{"formula": "Cu4OI2", "sg": "I-42m", "xc": "PET-MAD, harmonic, on a structure that the potential relaxed and DFT didn't", "lowest optical phonon at Γ (negative if imaginary) by a learned potential [cm⁻¹]": -25, "highest phonon at Γ without the LO shift by a learned potential [cm⁻¹]": 681, "lowest phonon among the waves that double the cell (negative if imaginary) by a learned potential [cm⁻¹]": -25, "most imaginary phonon (negative, or 0 if there is none) by a learned potential [cm⁻¹]": -25, "top of the phonon spectrum by a learned potential [cm⁻¹]": 681}
{"formula": "Y3O4", "sg": "C2/m", "xc": "DFT (r2SCAN)", "volume [Å³ per atom]": 15.0}
{"formula": "LaRhSe", "sg": "P213", "xc": "r2SCAN+rVV10", "formation energy [eV per atom]": -1.24}
{"formula": "CuZnGaS3", "sg": "I212121", "xc": "DFT (r2SCAN)", "volume [Å³ per atom]": 18.9}
{"formula": "Bi2PoTeSe", "sg": "P2/m", "xc": "r2SCAN+D4", "shear modulus [GPa]": 17, "Young's modulus [GPa]": 43}
{"formula": "Co2NiSi", "sg": "I-4m2", "xc": "DFT (r2SCAN)", "largest atomic moment [μB]": 1.54, "magnetisation [T]": 0.75, "size of the spin polarisation at Fermi level [%]": 35, "lead of parallel spins over the best other order [meV per magnetic atom]": 21}
{"formula": "Ru3Rh", "sg": "Pm-3m", "xc": "DFT (r2SCAN)", "volume [Å³ per atom]": 13.6}
{"formula": "SnSiSe3", "sg": "P21/m", "xc": "rev-vdW-DF2", "magnetic moment [μB per atom]": 0.00}